Calculated properties

Sc2ZrPd3 (P4/mmm), (110) face, d_slab = 9.1 Å by EV93 -> work function 3.15 eV
Y3Ru2Zn (P4/mmm), (110) surface, 9.6 Å film by r2SCAN+SOC -> work function 3.58 eV